Calculated properties

Formula & Case & Functional & Remark & ⁷¹Ga C_Q [MHz] & Quadrupolar asymmetry parameter η$_Q$ \\
\hline
low-density non-crystalline InGaZnO$_4$ (mass density 4.75 g/cm³) & Ga atom (bonded to 4 O at 1.81 to 1.90 Å) (the higher in coupling of 2 such), pristine structure from quench run 6 & DFT (r2SCAN) & such values missed their lab check; a learned potential made the glass & 18.4 & 0.28 \\